Computed values

Ba2PdSiC6 (P-6m2, hexagonal) | r²SCAN | V/N: 16.2 Å^3/atom
CsRbGeF4 (Pnma, orthorhombic) | r²SCAN+rVV10 | V/N: 20.6 Å^3/atom